Calculated properties

At the r2SCAN+rVV10 level, initially unpassivated molybdenum (211) surface with bromine adsorbed to an areal density of 6.2 atoms/nm² (0.97 nm² cell) (remark: r2SCAN+rVV10's magnetism here may be an artefact; this method missed its lab check on level shifts) shows a work function Φ of 4.74 eV and a change in work function from the unmodified surface of 0.54 eV.

At the rev-vdW-DF2//r2SCAN+rVV10 level, initially bare W(110), after adsorbing 10.6 Br per nm² (0.85 nm² cell) (remark: r2SCAN+rVV10 missed its lab check on level shifts) shows a work function Φ of 4.94 eV and a change in work function from the unmodified surface of -0.06 eV.

According to PBEsol on rescaled r2SCAN geometries, a free-standing 2.99 nm thick (10-10) film of Pt2Al3 in P-3m1 (25 atomic layers, both faces Al-terminated) (remark: this method missed its lab check on elements' work functions) has a work function of 3.92 eV.

According to DFT (r2SCAN), an unsupported (110) film with a thickness of 1.49 nm, made of cubic AuAl2 (purple gold) in Fm-3m, #225 (7 atomic layers) (remark: this method missed its lab check on elements' work functions) has a work function of 4.67 eV.

At the RPBE on rescaled r2SCAN geometries level, a freestanding [010]-oriented nanowire, 1.05 nm in diameter, of orthorhombic Ni2Si (dinickel silicide) in Pnma, #62 (30 atoms per repeat, as Ni20Si10) (remark: this method missed its lab check on elements' work functions) shows a work function of 4.50 eV.

According to rev-vdW-DF2//r2SCAN+rVV10, initially bare Al(100), after adsorbing 0.8 S per nm² (1.27 nm² cell) (remark: r2SCAN+rVV10 missed its lab check on level shifts) has a work function Φ of 4.50 eV and a change in work function from the unmodified surface of 0.06 eV.

At the RPBE on rescaled r2SCAN geometries level, an unsupported (110) film with a thickness of 5.05 nm, made of cubic RhAl (rhodium aluminide) in Pm-3m, #221 (24 atomic layers) (remark: this method missed its lab check on elements' work functions) shows a work function of 4.75 eV.

At the DFT (r2SCAN) level, a freestanding [2-1-10]-oriented nanowire, 1.18 nm in diameter, of hexagonal NbSi2 (niobium disilicide) in P6222, #180 (36 atoms per repeat, as Nb12Si24) (remark: this method missed its lab check on elements' work functions; partly reconstructed from the ideal cut; magnetic here, unlike the bulk, perhaps spuriously) shows a work function of 4.20 eV.